First-principles data

GePbC₂ (space group P3m1) by LDA → DOS within ~0.4 eV of EF 0.114 states/eV per atom
Ta₈Ru₃Cu₅ (space group P4mm) by r²SCAN → DOS within ~0.4 eV of EF 0.489 states/eV per atom, isotropic shear modulus μ (Hill approximation) 83.35 GPa, Young's modulus E in the Hill approximation 222.3 GPa, elastic modulus C11 370.8 GPa, elastic modulus C12 119.7 GPa, elastic modulus C13 182.2 GPa
UAsSb (space group P4/nmm) by PBEsol+SOC → DOS within ~0.4 eV of EF 1.510 states/eV per atom, largest atomic spin magnetic moment 1.359 μB, maximum on-site orbital magnetic moment (absolute value) 2.129 μB
1T-TaS2 (space group P-3m1) by optB88-vdW → DOS within ~0.4 eV of EF 0.482 states/eV per atom, ΔE (vs. Fmm2 phase) 4.53 meV atom⁻¹
W2MoSiC4 (space group P3m1) by r²SCAN → DOS within ~0.4 eV of EF 0.493 states/eV per atom
CrAu₂Ni (space group I-4m2) by LDA → DOS within ~0.4 eV of EF 0.906 states/eV per atom, largest atomic spin magnetic moment 2.926 μB
VW₄Si₃ (space group I4/mcm) by GGA-PBEsol → DOS within ~0.4 eV of EF 0.538 states/eV per atom
Ta₃TiMn₈W₄ (space group Pm-3m) by BLYP → DOS within ~0.4 eV of EF 0.967 states/eV per atom
Ta4Te7S (space group Pm), +1.5% biaxial strain in the (001) plane by TASK → DOS within ~0.4 eV of EF 0.450 states/eV per atom
Al₅Zn (space group Pmma) by r²SCAN → DOS within ~0.4 eV of EF 0.352 states/eV per atom
Pt2S2SeTe (space group P1), P1 order with 50% unlike pairs by r²SCAN+rVV10 → DOS within ~0.4 eV of EF 0.244 states/eV per atom
Zn2PtO4 (space group Imma), Imma order with 62% unlike pairs by EV93 → DOS within ~0.4 eV of EF 0.509 states/eV per atom
VW₃S₄Se₄ (space group Imm2) by GFN1-xTB (tight binding) → DOS within ~0.4 eV of EF 0.422 states/eV per atom
Hf₆ZrTiN₂ (space group P4/mmm), P4/mmm-ordered, unlike-pair fraction 67% by HSE03 → DOS within ~0.4 eV of EF 0.761 states/eV per atom
Ga4N2PAs (space group P3m1), P3m1 order with 30% unlike pairs by GAM → DOS within ~0.4 eV of EF 0.067 states/eV per atom
TaSe₅ (space group Cmcm), biaxially strained by +1% in the (100) plane by optB88-vdW → DOS within ~0.4 eV of EF 0.352 states/eV per atom